DFT results

compound & space group & case & method & remark & E$_{surf}$ [J m⁻²] \\
\hline
orthorhombic inverse perovskite Ca$_{3}$SiO & Pnma & (001) surface plane, outermost layer 2 Ca, subsurface Ca & DFT-r2SCAN & The ionisation energy lies outside the usual range, so it may be wrong & 0.86 \\
copper(II) hexafluoroantimonate & P-1 & (100) surface plane, outermost layer F, subsurface F & r²SCAN+rVV10 & - & 0.26 \\
Mg$_{4}$TiN$_{4}$ & P-1 & (10-1) surface plane, outermost layer Mg, subsurface N, Mg, N, Mg and MgN & DFT-r2SCAN & - & 1.44 \\
magnesium nitride & R-3c & (0001) surface plane, outermost layer N, subsurface 3 Mg & DFT-r2SCAN & - & 1.74 \\
ErPdP & Pnma & (100) surface plane, outermost layer Er, subsurface Pd & DFT-r2SCAN & - & 1.69 \\
ZnPtSbO$_{6}$ & P-31c & (0001) surface plane, outermost layer a half-occupied layer of Zn, subsurface 3 O & DFT-r2SCAN & - & 0.45 \\
C2H7GdO8S & P-1 & (001) surface, ending in H over H & r²SCAN+rVV10 & - & 0.26 \\
YNiGa$_{4}$ & Cmcm & (112) surface plane, outermost layer Ga, subsurface Ni & DFT-r2SCAN & - & 1.07 \\
HgSn$_{3}$SbP & P2$_{1}$/m & (10-1) surface plane, outermost layer Hg, subsurface Sn and SnSb & r²SCAN+rVV10 & - & 0.45 \\
CoSb2 & Pnnm & (110) surface, ending in Sb over Sb and 2 Co & DFT-r2SCAN & - & 1.15 \\
high-pressure monoclinic niobium trisulfide & - & (101) surface plane, outermost layer S, subsurface a half-occupied layer of S and NbS & r²SCAN+rVV10 & - & 0.40 \\
Heusler Cu2ZrAl & Fm-3m & (110) surface, ending in Cu2ZrAl over Cu2ZrAl & DFT-r2SCAN & - & 1.89 \\
Ca3SeS2 & P-3m1 & (10-12) surface, ending in Ca3SeS2 over Ca3SeS2 & DFT-r2SCAN & - & 0.48 \\
ordered W$_{0.5}$Mo$_{0.5}$ & Fd-3m & (100) surface plane, outermost layer a half-occupied layer of WMo, subsurface WMo & DFT-r2SCAN & - & 3.90 \\
Ag$_{3}$Sb & Pmmn & (100) surface plane, outermost layer Ag$_{3}$Sb, subsurface Ag$_{3}$Sb & DFT-r2SCAN & - & 0.55 \\
LuTiSi & P4/nmm & (101) surface, ending in half a plane of Si over Ti & DFT-r2SCAN & - & 1.92 \\